Calculations on La$_{3}$Pt$_{4}$Cu$_{2}$ [No. 12] with r²SCAN yield an elastic constant (C44) of 17.0 GPa, an elastic constant (C55) of 33.2 GPa, an elastic constant (C66) of 16.0 GPa, an elastic constant (C15) of -12.2 GPa, an elastic constant (C25) of -32.8 GPa and an elastic constant (C35) of -12.7 GPa.
With r²SCAN, we obtain for V$_{4}$Ru$_{5}$Cu [No. 123] a unscreened plasma energy of free electrons of 3.70 eV, a least unscreened plasma energy over polarisations of 2.28 eV, a lowest plasmon of 11.03 eV, a sunlight absorbed by an opaque piece of 36 %, a daylight through a 10 nm film of 8 % and a width of hyperbolic range of 0.00 eV.
Calculations on ZrRh$_{4}$Al$_{5}$ [No. 123] with r²SCAN yield an absorption of a small sphere in water (400 to 700 nm) of 19 μm²/μm³ and an absorption of a small sphere in water (700 to 1350 nm) of 5.4 μm²/μm³.
With r2SCAN+rVV10, we obtain for MgGeS$_{3}$ [No. 12] a mean Bader charge (Mg) of 1.69 e, a mean Bader charge (Ge) of 1.42 e and a mean Bader charge (S) of -1.04 e.
Calculations on CaPdAs [No. 187] with r²SCAN yield an absorption of a small sphere in water (400 to 700 nm) of 17 μm²/μm³ and an absorption of a small sphere in water (700 to 1350 nm) of 15 μm²/μm³.
Calculations on Rb2NpPuBr8 [P-1] with r2SCAN+rVV10 yield an energy above hull of 80 meV/atom, a cohesive energy of 3.77 eV/atom, a density of 4.72 g/cm³ and a formation energy with spin-orbit coupling of -1.890 eV/atom.
Calculations on Li$_{4}$NdTm$_{3}$Se$_{8}$ [No. 166] with r²SCAN yield a nearest neighbours (Li–Se) of 2.78 Å, a nearest neighbours (Tm–Se) of 2.82 Å and a nearest neighbours (Nd–Se) of 2.92 Å.
With r2SCAN+rVV10, we obtain for HfSnSe$_{4}$ [No. 10] an elastic constant (C44) of 9.8 GPa, an elastic constant (C55) of 8.9 GPa, an elastic constant (C66) of 32.1 GPa, an elastic constant (C15) of -2.2 GPa, an elastic constant (C25) of 3.1 GPa and an elastic constant (C35) of 0.1 GPa.
With r²SCAN, we obtain for ordered KIn$_{0.5}$Ga$_{0.5}$F$_{3}$ [No. 148] a quadrupole coupling size (In) of 41.3 MHz, a highest NQR line (In) of 6.88 MHz, a field gradient Vzz (Ga) of -0.068 ×10²¹ V/m², a field gradient's asymmetry (Ga) of 0.00, a quadrupole coupling size (Ga) of 0.279 MHz and a highest NQR line (Ga) of 0.140 MHz.
Calculations on LaSc$_{2}$Ag$_{2}$In$_{2}$ [No. 166] with r²SCAN yield an absorption of a small sphere in water (400 to 700 nm) of 18 μm²/μm³ and an absorption of a small sphere in water (700 to 1350 nm) of 5.3 μm²/μm³.
Calculations on Fe2TiIn [P4/mmm] with r²SCAN yield a density of 7.48 g/cm³.
With r²SCAN, we obtain for Sr2Pt2Ag [Immm] a mean Bader charge (Sr) of 1.36 e, a mean Bader charge (Pt) of -1.18 e and a mean Bader charge (Ag) of -0.35 e.